Computed values

Task: estimate the EAM (force field) result for PtCu3Al8 (C222) (+1.5% biaxial strain in the (001) plane).
Answer: ΔE vs. the undeformed cell 1.183 meV per atom and mean in-plane stress σ∥ (positive = tensile) 0.770 GPa

Q: What does LDA give for CaHf2O5 (Cmcm) (biaxially strained by -0.75% in the (001) plane)?
A: The ΔE vs. the undeformed cell is 1.719 meV per atom and the mean in-plane stress σ∥ (positive = tensile) is -2.435 GPa.

Q: What does PBEsol give for YSc4GaN6 (Cmmm) (biaxially strained by +0.8% in the (010) plane)?
A: The ΔE vs. the undeformed cell is 1.797 meV per atom and the mean in-plane stress σ∥ (positive = tensile) is 3.068 GPa.

Task: estimate the PBEsol result for LaTa3O9 (C2/m) (ε_[010] = -1%, uniaxial).
Answer: ΔE vs. the undeformed cell 1.014 meV per atom and σ (uniaxial, tension positive) -2.104 GPa

Q: What does SevenNet-l3i5 (machine-learned potential) give for CaF2-type cobalt disilicide (+2% biaxial strain parallel to (001), zero out-of-plane strain)?
A: The ΔE vs. the undeformed cell is 11.19 meV per atom and the mean in-plane stress σ∥ (positive = tensile) is 6.591 GPa.

Q: What does PET-OMAD-S+D3(BJ) (machine-learned potential) give for Ta3N5 (Imm2) (-3% biaxial strain in the (001) plane)?
A: The ΔE vs. the undeformed cell is 34.90 meV per atom and the mean in-plane stress σ∥ (positive = tensile) is -17.62 GPa.

Task: estimate the PET-OMat-S (machine-learned potential) result for Ta2WMoC4 (Amm2) (+3% biaxial strain in the (010) plane, other dimensions held).
Answer: ΔE vs. the undeformed cell 41.07 meV per atom and mean in-plane stress σ∥ (positive = tensile) 18.72 GPa

Q: What does PBE give for Sb8Se3Te (P3m1) (-3.6% biaxial strain in the (0001) plane, other dimensions held)?
A: The ΔE vs. the undeformed cell is 25.15 meV per atom and the mean in-plane stress σ∥ (positive = tensile) is -4.101 GPa.

Q: What does GFN1-xTB (tight binding) give for GaAl2P2As (Cm) (biaxially strained by +1% in the (001) plane)?
A: The ΔE vs. the undeformed cell is 2.061 meV per atom and the mean in-plane stress σ∥ (positive = tensile) is 1.464 GPa.

Task: estimate the SevenNet-0 (machine-learned potential) result for PtNiGe (Pm) (ε_[001] = -1%, uniaxial).
Answer: ΔE vs. the undeformed cell 0.169 meV per atom and σ (uniaxial, tension positive) -0.357 GPa

Task: estimate the r²SCAN result for AcN (actinium nitride) (P6_3mc) (biaxially strained by +1.5% in the (0001) plane).
Answer: ΔE vs. the undeformed cell 2.345 meV per atom and mean in-plane stress σ∥ (positive = tensile) 1.009 GPa

Task: estimate the optB88-vdW result for CuI (P4/nmm) (+2% uniaxial strain along [110], other dimensions held).
Answer: ΔE vs. the undeformed cell 0.707 meV per atom and σ (uniaxial, tension positive) 0.489 GPa

Task: estimate the PBEsol result for theta-alumina (+2.4% [001] uniaxial strain, lateral dimensions fixed) (remark: doubtful).
Answer: ΔE vs. the undeformed cell 6.106 meV per atom

Task: estimate the PBEsol result for Nb2O5 (niobium pentoxide) (Pmmn) (ε_[001] = +2%, uniaxial).
Answer: ΔE vs. the undeformed cell 3.375 meV per atom and σ (uniaxial, tension positive) 3.596 GPa

Q: What does PET-MAD-S 1.6 (machine-learned potential) give for rutile-type magnesium fluoride (biaxially strained by +1.5% in the (001) plane)?
A: The ΔE vs. the undeformed cell is 2.970 meV per atom and the mean in-plane stress σ∥ (positive = tensile) is 2.870 GPa.

Q: What does PET-OMat-S+D3(BJ) (machine-learned potential) give for InAlGa2As2Bi2 (Pm) (strained +3.6% in shear between [001] and [010])?
A: The ΔE vs. the undeformed cell is 2.577 meV per atom and the shear stress σs is 0.841 GPa.

Task: estimate the PET-MAD-S 1.6 (machine-learned potential) result for PtPdTe4 (P2/m) (+2% biaxial strain parallel to (001), zero out-of-plane strain).
Answer: ΔE vs. the undeformed cell 5.444 meV per atom and mean in-plane stress σ∥ (positive = tensile) 1.658 GPa

Q: What does LDA give for HfTiO4 (hafnium titanate) (I-4m2) (+1.5% biaxial strain parallel to (110), zero out-of-plane strain)?
A: The ΔE vs. the undeformed cell is 6.659 meV per atom and the mean in-plane stress σ∥ (positive = tensile) is 6.045 GPa.

Task: estimate the EAM (force field) result for B2 TaMo (biaxially strained by +1% in the (111) plane).
Answer: ΔE vs. the undeformed cell 3.836 meV per atom and mean in-plane stress σ∥ (positive = tensile) 3.664 GPa

Task: estimate the PET-OMAD-S+D3(BJ) (machine-learned potential) result for Li2GeS3 (Cc) (+3.38% shear strain between [001] and [010]).
Answer: ΔE vs. the undeformed cell 1.510 meV per atom and shear stress σs 0.765 GPa

Task: estimate the PET-MAD-S 1.6 (machine-learned potential) result for TiMo3N4 (P-6m2) (biaxially strained by +1% in the (11-20) plane).
Answer: ΔE vs. the undeformed cell 3.359 meV per atom and mean in-plane stress σ∥ (positive = tensile) 5.360 GPa

Task: estimate the PBEsol result for monoclinic cadmium orthotellurate (biaxially strained by +1.5% in the (010) plane).
Answer: ΔE vs. the undeformed cell 2.995 meV per atom and mean in-plane stress σ∥ (positive = tensile) 2.673 GPa

Task: estimate the PBEsol result for Hf3Zr2N5 (C2/m) (ε_[001] = -1.6%, uniaxial) (remark: doubtful: it includes the strain energy of another functional's geometry).
Answer: ΔE vs. the undeformed cell 0.078 meV per atom

Q: What does MACE-MPA-0 (machine-learned potential) give for MnCoPtNi (Pmmm) (biaxially strained by -0.75% in the (100) plane)?
A: The ΔE vs. the undeformed cell is 1.359 meV per atom and the mean in-plane stress σ∥ (positive = tensile) is -2.309 GPa.

Task: estimate the PET-MAD-S 1.6 (machine-learned potential) result for a 2D sheet of MoReSe4 (uniaxial strain of +2.25% parallel to the shortest primitive vector, no Poisson relaxation).
Answer: ΔE vs. the undeformed cell 2.740 meV per atom and 2D uniaxial stress σ (positive in tension) 1.178 N/m

Q: What does MACE-MPA-0+D3(BJ) (machine-learned potential) give for 1T-HfSe2 (P-3m1) (+2% biaxial strain in the (0001) plane)?
A: The ΔE vs. the undeformed cell is 7.237 meV per atom and the mean in-plane stress σ∥ (positive = tensile) is 2.340 GPa.

Task: estimate the PET-OMAD-S (machine-learned potential) result for MgCd2SSe2 (Imm2) (-1.2% biaxial strain in the (001) plane).
Answer: ΔE vs. the undeformed cell 0.953 meV per atom and mean in-plane stress σ∥ (positive = tensile) -0.493 GPa

Task: estimate the PET-OMAD-S (machine-learned potential) result for a 2D sheet of TiSe2 (titanium diselenide) (-2% in-plane biaxial strain).
Answer: ΔE vs. the undeformed cell 6.028 meV per atom and average in-plane stress (tensile positive) -1.458 N/m

Task: estimate the non-SCC DFTB (tight binding) result for alpha-quartz silica (biaxially strained by +3% in the (0001) plane).
Answer: ΔE vs. the undeformed cell 4.945 meV per atom and mean in-plane stress σ∥ (positive = tensile) 2.025 GPa

Task: estimate the PBEsol result for InGa2AlO6 (R3) (strained +2.25% in shear between [0001] and [11-20]).
Answer: ΔE vs. the undeformed cell 1.256 meV per atom and shear stress σs 1.740 GPa

Task: estimate the PBEsol result for Ga3AlN2P2 (Cmm2) (biaxially strained by +1.2% in the (001) plane).
Answer: ΔE vs. the undeformed cell 2.316 meV per atom and mean in-plane stress σ∥ (positive = tensile) 2.052 GPa

Q: What does PET-MAD-S 1.6 (machine-learned potential) give for Hf3TiN4 (R-3m) (+2% biaxial strain in the (0001) plane)?
A: The ΔE vs. the undeformed cell is 10.09 meV per atom and the mean in-plane stress σ∥ (positive = tensile) is 7.162 GPa.